Calculated properties

* reaction CH3C(CH2)CH2* → tmm* + H* on Al-terminated θ-CuAl2(001), tmm: trimethylenemethane: harmonic transition-state theory on rev-vdW-DF2 (remark: this method missed its lab check on barriers) log10 k_fwd (s⁻¹) at 200 °C 3.6, log10 k_fwd (s⁻¹) at 300 °C 5.3, log10 k_fwd (s⁻¹) at 400 °C 6.6, log10 of the reverse rate coefficient in s⁻¹ per surface site at 300 °C, for unit coverages of the reacting species 2.7
* H atom transfer from adsorbed SiH3 to the Si-terminated C54-TiSi2(111) surface, leaving SiH2*: harmonic transition-state theory on optB88-vdW//rev-vdW-DF2 (remark: the same calculation in rev-vdW-DF2 missed its lab check on barriers) log10 k_fwd (s⁻¹) at 200 °C 10.7, log10 k_fwd (s⁻¹) at 300 °C 11.0, log10 k_fwd (s⁻¹) at 400 °C 11.3, log10 of the reverse rate coefficient in s⁻¹ per surface site at 300 °C, for unit coverages of the reacting species 9.5
* the reaction C2H5* → CH3* + CH2* on Al-terminated γ-TiAl(110): harmonic transition-state theory on rev-vdW-DF2 (remark: this method missed its lab check on barriers) log10 k_fwd (s⁻¹) at 200 °C 0.8, log10 k_fwd (s⁻¹) at 300 °C 2.8, log10 k_fwd (s⁻¹) at 400 °C 4.3
* elementary step SiCl3CH3* + * → CH3* + SiCl3* on Si-terminated Mo3Si(110): harmonic transition-state theory on rev-vdW-DF2 (remark: this method missed its lab check on barriers; only an estimate, as no saddle converged; further bonds break past the saddle) log10 k_fwd (s⁻¹) at 200 °C -0.8, log10 k_fwd (s⁻¹) at 300 °C 1.5, log10 k_fwd (s⁻¹) at 400 °C 3.2, log10 of the reverse rate coefficient in s⁻¹ per surface site at 300 °C, for unit coverages of the reacting species -5.0, log10 of the reaction probability per incident gas molecule at 300 °C -10.8
* elementary step Al(CH3)Br* + * → AlBr* + CH3* on Al-terminated Al3Ti(110): harmonic transition-state theory on rev-vdW-DF2 (remark: this method missed its lab check on barriers) log10 k_fwd (s⁻¹) at 200 °C 7.5, log10 k_fwd (s⁻¹) at 300 °C 8.3, log10 k_fwd (s⁻¹) at 400 °C 8.9, log10 of the reverse rate coefficient in s⁻¹ per surface site at 300 °C, for unit coverages of the reacting species 12.3
* NH2NH* dissociation to NHNH* + H* at the (111) surface of rhodium: harmonic transition-state theory on rev-vdW-DF2 (remark: this method missed its lab check on barriers) log10 k_fwd (s⁻¹) at 200 °C 4.4, log10 k_fwd (s⁻¹) at 300 °C 6.0, log10 k_fwd (s⁻¹) at 400 °C 7.1, log10 of the reverse rate coefficient in s⁻¹ per surface site at 300 °C, for unit coverages of the reacting species 6.2
* scission of surface-bound CCHC(C)CHCHCC into surface-bound CCHCCHCHCC and a carbon adatom on Ru(0001): harmonic transition-state theory on rev-vdW-DF2 (remark: this method missed its lab check on barriers) log10 k_fwd (s⁻¹) at 200 °C 1.3, log10 k_fwd (s⁻¹) at 300 °C 3.5, log10 k_fwd (s⁻¹) at 400 °C 5.0, log10 of the reverse rate coefficient in s⁻¹ per surface site at 300 °C, for unit coverages of the reacting species 2.4
* the reaction CH2CCCCH2* → CH2CCCCH* + H* on Co/Si-terminated CoSi2(110): harmonic transition-state theory on optB88-vdW//rev-vdW-DF2 (remark: the same calculation in rev-vdW-DF2 missed its lab check on barriers) log10 k_fwd (s⁻¹) at 200 °C 6.8, log10 k_fwd (s⁻¹) at 300 °C 7.8, log10 k_fwd (s⁻¹) at 400 °C 8.6, log10 of the reverse rate coefficient in s⁻¹ per surface site at 300 °C, for unit coverages of the reacting species 9.5, log10 of the reaction probability per incident gas molecule at 300 °C 0.0
* fragmentation of the adsorbed aluminum amidinate Al(Me-amd)(CH3)2 into adsorbed Al(Me-amd)(CH3) and adsorbed CH3 on NiAl(110) terminated by a plane of aluminum and nickel atoms, Me-amd: N,N'-dimethylacetamidinate: harmonic transition-state theory on optB88-vdW//rev-vdW-DF2 (remark: the same calculation in rev-vdW-DF2 missed its lab check on barriers) log10 k_fwd (s⁻¹) at 200 °C 10.7, log10 k_fwd (s⁻¹) at 300 °C 11.1, log10 k_fwd (s⁻¹) at 400 °C 11.4, log10 of the reverse rate coefficient in s⁻¹ per surface site at 300 °C, for unit coverages of the reacting species 11.0, log10 of the reaction probability per incident gas molecule at 300 °C 0.0
* the reaction CH3CH(CH3)CH3* → CH3CH(CH2)CH3* + H* on Al/Rh-terminated RhAl(110): harmonic transition-state theory on optB88-vdW//rev-vdW-DF2 (remark: the same calculation in rev-vdW-DF2 missed its lab check on barriers) log10 k_fwd (s⁻¹) at 200 °C 2.7, log10 k_fwd (s⁻¹) at 300 °C 4.4, log10 k_fwd (s⁻¹) at 400 °C 5.6, log10 of the reverse rate coefficient in s⁻¹ per surface site at 300 °C, for unit coverages of the reacting species 8.3, log10 of the reaction probability per incident gas molecule at 300 °C -6.4
* Cu(111): cyclo[CH(O)CH2CHCHCHCH2CH2CH]* → cyclo[CH(O)CH2CHCHCHCHCH2CH]* + H*: harmonic transition-state theory on RPBE//rev-vdW-DF2 log10 k_fwd (s⁻¹) at 200 °C 6.1, log10 k_fwd (s⁻¹) at 300 °C 7.4, log10 k_fwd (s⁻¹) at 400 °C 8.3, log10 of the reverse rate coefficient in s⁻¹ per surface site at 300 °C, for unit coverages of the reacting species 8.0
* the reaction MoCp(CO)(NO)* → MoCp(CO)* + NO* on Mo(321): harmonic transition-state theory on rev-vdW-DF2 (remark: this method missed its lab check on barriers; the barrier may be far too high, as the path may not begin at the reactant's lowest pose) log10 k_fwd (s⁻¹) at 200 °C 6.2, log10 k_fwd (s⁻¹) at 300 °C 7.5, log10 k_fwd (s⁻¹) at 400 °C 8.3, log10 of the reverse rate coefficient in s⁻¹ per surface site at 300 °C, for unit coverages of the reacting species 4.4
* loss of one F atom from adsorbed SiF4 to the surface, forming SiF3* and F*, on Si-terminated NiSi2(111): harmonic transition-state theory on r²SCAN+rVV10//rev-vdW-DF2 (remark: the same calculation in rev-vdW-DF2 missed its lab check on barriers) log10 k_fwd (s⁻¹) at 200 °C 0.4, log10 k_fwd (s⁻¹) at 300 °C 2.3, log10 k_fwd (s⁻¹) at 400 °C 3.7, log10 of the reverse rate coefficient in s⁻¹ per surface site at 300 °C, for unit coverages of the reacting species -3.0, log10 of the reaction probability per incident gas molecule at 300 °C -10.6
* H loss from SiH4* to form SiH3* and H* on the Si-terminated (112) facet of tetragonal-phase MoSi2 already carrying 16.9 Si adatoms per nm², 1.24 nm² cell: harmonic transition-state theory on optB88-vdW//rev-vdW-DF2 (remark: the same calculation in rev-vdW-DF2 missed its lab check on clean surfaces' barriers; the surface itself rearranges; the layer rearranges into a lower form than its reference; the layer has a lower arrangement that the search missed; counts from the reactant's rearranged layer) log10 k_fwd (s⁻¹) at 200 °C 8.0, log10 k_fwd (s⁻¹) at 300 °C 8.6, log10 k_fwd (s⁻¹) at 400 °C 9.0, log10 of the reverse rate coefficient in s⁻¹ per surface site at 300 °C, for unit coverages of the reacting species -1.7
* the reaction Ir(C2H4)2* → Ir(C2H4)* + C2H4* on Ir(111): harmonic transition-state theory on r²SCAN+rVV10//rev-vdW-DF2 (remark: the same calculation in rev-vdW-DF2 missed its lab check on barriers) log10 k_fwd (s⁻¹) at 200 °C 9.7, log10 k_fwd (s⁻¹) at 300 °C 10.2, log10 k_fwd (s⁻¹) at 400 °C 10.5, log10 of the reverse rate coefficient in s⁻¹ per surface site at 300 °C, for unit coverages of the reacting species 8.4
* Ta(CH3NCH2)* → Ta* + CH3NCH2* on the Si-terminated (10-12) surface of TaSi2: harmonic transition-state theory on rev-vdW-DF2 (remark: this method missed its lab check on barriers) log10 k_fwd (s⁻¹) at 200 °C -6.8, log10 k_fwd (s⁻¹) at 300 °C -3.5, log10 k_fwd (s⁻¹) at 400 °C -1.2, log10 of the reverse rate coefficient in s⁻¹ per surface site at 300 °C, for unit coverages of the reacting species 4.0
* the reaction RhCl(CO)2* + SiH3* → Rh(CO)2* + SiH3Cl* on Si-terminated MnP-type RhSi(011) (axes b < a < c): harmonic transition-state theory on r²SCAN+rVV10//rev-vdW-DF2 (remark: the same calculation in rev-vdW-DF2 missed its lab check on barriers; further bonds break past the saddle) log10 of the forward reaction rate per site in s⁻¹ at unit coverages and 200 °C 3.4, log10 of the forward reaction rate per site in s⁻¹ at unit coverages and 300 °C 5.1, log10 of the forward reaction rate per site in s⁻¹ at unit coverages and 400 °C 6.4, log10 of the reverse rate coefficient in s⁻¹ per surface site at 300 °C, for unit coverages of the reacting species 8.9
* Ta(NH3)Cl5(ads) → TaCl5(ads) + NH3(ads) on ε-TaN(10-11) (N termination): harmonic transition-state theory on r²SCAN+rVV10//rev-vdW-DF2 (remark: the same calculation in rev-vdW-DF2 missed its lab check on barriers; the barrier may be far too high, as the path may not begin at the reactant's lowest pose; only an estimate, as no saddle converged) log10 k_fwd (s⁻¹) at 200 °C 9.8, log10 k_fwd (s⁻¹) at 300 °C 10.3, log10 k_fwd (s⁻¹) at 400 °C 10.6, log10 of the reverse rate coefficient in s⁻¹ per surface site at 300 °C, for unit coverages of the reacting species 1.3
* (CH3)3CNH2* dissociation to CH3C(CH2)(CH3)NH2* + H* at the (110) surface of tungsten: harmonic transition-state theory on rev-vdW-DF2 (remark: this method missed its lab check on barriers) log10 k_fwd (s⁻¹) at 200 °C 7.3, log10 k_fwd (s⁻¹) at 300 °C 8.1, log10 k_fwd (s⁻¹) at 400 °C 8.7, log10 of the reverse rate coefficient in s⁻¹ per surface site at 300 °C, for unit coverages of the reacting species 2.3, log10 of the reaction probability per incident gas molecule at 300 °C 0.0
* H-elimination step SiH2OCH(CH2N(CH3)2)(CH3)(ad) → SiHOCH(CH2N(CH3)2)(CH3)(ad) + H(ad) on the Ni termination of δ-Ni2Si(100) (axis convention b < a < c): harmonic transition-state theory on r²SCAN+rVV10//rev-vdW-DF2 (remark: the same calculation in rev-vdW-DF2 missed its lab check on barriers) log10 k_fwd (s⁻¹) at 200 °C 9.4, log10 k_fwd (s⁻¹) at 300 °C 10.2, log10 k_fwd (s⁻¹) at 400 °C 10.8, log10 of the reverse rate coefficient in s⁻¹ per surface site at 300 °C, for unit coverages of the reacting species 13.1
* acac loss from adsorbed SiClOC(CH3)(CHC(CH3)(O)), giving acac* + SiCl*, on Ni/Si-terminated NiSi(111), acac: acetylacetonate: harmonic transition-state theory on r²SCAN+rVV10//rev-vdW-DF2 (remark: the same calculation in rev-vdW-DF2 missed its lab check on barriers; the barrier may be too low, as DFT didn't follow the whole path) log10 k_fwd (s⁻¹) at 200 °C 6.6, log10 k_fwd (s⁻¹) at 300 °C 7.9, log10 k_fwd (s⁻¹) at 400 °C 8.9, log10 of the reverse rate coefficient in s⁻¹ per surface site at 300 °C, for unit coverages of the reacting species 1.4
* the reaction C2H6* → 2 CH3* on N/Ti-terminated TiN(100): harmonic transition-state theory on r²SCAN+rVV10//rev-vdW-DF2 (remark: the same calculation in rev-vdW-DF2 missed its lab check on barriers) log10 k_fwd (s⁻¹) at 200 °C -18.0, log10 k_fwd (s⁻¹) at 300 °C -12.8, log10 k_fwd (s⁻¹) at 400 °C -9.1, log10 of the reverse rate coefficient in s⁻¹ per surface site at 300 °C, for unit coverages of the reacting species -10.1, log10 of the reaction probability per incident gas molecule at 300 °C -24.5
* the reaction SiH3F* → SiH2F* + H* on Co/Si-terminated CoSi(100): harmonic transition-state theory on rev-vdW-DF2 (remark: this method missed its lab check on barriers; it probably has a faster way to split) log10 k_fwd (s⁻¹) at 200 °C 11.7, log10 k_fwd (s⁻¹) at 300 °C 11.9, log10 k_fwd (s⁻¹) at 400 °C 12.0, log10 of the reverse rate coefficient in s⁻¹ per surface site at 300 °C, for unit coverages of the reacting species 9.1, log10 of the reaction probability per incident gas molecule at 300 °C 0.0
* COH_ads → CO_ads + H_ads step on the Ru/Si-terminated surface of CsCl-type RuSi(110): harmonic transition-state theory on r²SCAN+rVV10//rev-vdW-DF2 (remark: the same calculation in rev-vdW-DF2 missed its lab check on barriers) log10 k_fwd (s⁻¹) at 200 °C 6.0, log10 k_fwd (s⁻¹) at 300 °C 7.2, log10 k_fwd (s⁻¹) at 400 °C 8.1, log10 of the reverse rate coefficient in s⁻¹ per surface site at 300 °C, for unit coverages of the reacting species -6.2